Simulation summary

crystal	space group	theory	result
Pd4CaP3	P4/mmm	r²SCAN	bulk resistivity times mean free path along the axis where the product is largest 14.1 ×10⁻¹⁶ Ω m²
AlY2Si	Amm2	r²SCAN	bulk resistivity times mean free path along the axis where the product is largest 156 ×10⁻¹⁶ Ω m²
Sr2Au9Al3	C2/c	r²SCAN	bulk resistivity times mean free path along the axis where the product is largest 30.8 ×10⁻¹⁶ Ω m²
Mn2SrCsI8	P-3	r2SCAN+U+rVV10	bulk resistivity times mean free path along the axis where the product is largest 290 ×10⁻¹⁶ Ω m²; degree of transport spin polarisation 100 %
AuPdMg2	P4/mmm	r²SCAN	bulk resistivity times mean free path along the axis where the product is largest 9.77 ×10⁻¹⁶ Ω m²
ZrCo8Zn3	P3m1	r²SCAN	bulk resistivity times mean free path along the axis where the product is largest 14.2 ×10⁻¹⁶ Ω m²; degree of transport spin polarisation 34 %
Fe2TbB2	I4/mmm	r²SCAN	bulk resistivity times mean free path along the axis where the product is largest 25.4 ×10⁻¹⁶ Ω m²
Y4GaSbN	Cmcm	r²SCAN	bulk resistivity times mean free path along the axis where the product is largest 45.0 ×10⁻¹⁶ Ω m²; degree of transport spin polarisation 15 %
Mo2P	P21/m	r²SCAN	bulk resistivity times mean free path along the axis where the product is largest 30.3 ×10⁻¹⁶ Ω m²
Ta4Nb	I4/m	r²SCAN	bulk resistivity times mean free path along the axis where the product is largest 5.37 ×10⁻¹⁶ Ω m²
Ga4Au3MgBa2	P-4m2	r²SCAN	bulk resistivity times mean free path along the axis where the product is largest 27.1 ×10⁻¹⁶ Ω m²
NbIr2Zn	I4/mmm	r²SCAN	bulk resistivity times mean free path along the axis where the product is largest 31.7 ×10⁻¹⁶ Ω m²
Ga6PdRh5	Immm	r²SCAN	bulk resistivity times mean free path along the axis where the product is largest 16.1 ×10⁻¹⁶ Ω m²
La2Rh4GaAs3	P-4m2	r²SCAN	bulk resistivity times mean free path along the axis where the product is largest 70.8 ×10⁻¹⁶ Ω m²
BaZr5N7	Cmcm	r²SCAN	bulk resistivity times mean free path along the axis where the product is largest 220 ×10⁻¹⁶ Ω m²
InZn2Rh	I-4m2	r²SCAN	bulk resistivity times mean free path along the axis where the product is largest 18.9 ×10⁻¹⁶ Ω m²
PdRhGe2	Pmn21	r²SCAN	bulk resistivity times mean free path along the axis where the product is largest 26.6 ×10⁻¹⁶ Ω m²
Cr2ScBaO8	P-3m1	r2SCAN+U	bulk resistivity times mean free path along the axis where the product is largest 330 ×10⁻¹⁶ Ω m²; degree of transport spin polarisation 100 %
Ir2Zr5	C2/c	r²SCAN	bulk resistivity times mean free path along the axis where the product is largest 51.8 ×10⁻¹⁶ Ω m²
Sn3GaAu4La2	P-4m2	r²SCAN	bulk resistivity times mean free path along the axis where the product is largest 26.0 ×10⁻¹⁶ Ω m²
LaGaAl2	Amm2	r²SCAN	bulk resistivity times mean free path along the axis where the product is largest 40.9 ×10⁻¹⁶ Ω m²
AgCaSr3	Cm	r²SCAN	bulk resistivity times mean free path along the axis where the product is largest 53.2 ×10⁻¹⁶ Ω m²; degree of transport spin polarisation -9 %
TaZr8	I4/mmm	r²SCAN	bulk resistivity times mean free path along the axis where the product is largest 8.44 ×10⁻¹⁶ Ω m²
Ga4Pd4La3	Immm	r²SCAN	bulk resistivity times mean free path along the axis where the product is largest 22.0 ×10⁻¹⁶ Ω m²
SnPd14V	P4/mmm	r²SCAN	bulk resistivity times mean free path along the axis where the product is largest 14.1 ×10⁻¹⁶ Ω m²; degree of transport spin polarisation -12 %
Sc3GeSe2	Immm	r²SCAN	bulk resistivity times mean free path along the axis where the product is largest 24.0 ×10⁻¹⁶ Ω m²
Fe2CaAsP	I4mm	r²SCAN	bulk resistivity times mean free path along the axis where the product is largest 93.7 ×10⁻¹⁶ Ω m²
BaSn2Te4	I422	r2SCAN+rVV10	bulk resistivity times mean free path along the axis where the product is largest 70.9 ×10⁻¹⁶ Ω m²
GaCuPt3	C2/c	r²SCAN	bulk resistivity times mean free path along the axis where the product is largest 16.1 ×10⁻¹⁶ Ω m²
MnZrAs	Pnma	r²SCAN	bulk resistivity times mean free path along the axis where the product is largest 26.1 ×10⁻¹⁶ Ω m²
Pt3YSi	P4mm	r²SCAN	bulk resistivity times mean free path along the axis where the product is largest 15.2 ×10⁻¹⁶ Ω m²
TiAuGa	P63/mmc	r²SCAN	bulk resistivity times mean free path along the axis where the product is largest 26.4 ×10⁻¹⁶ Ω m²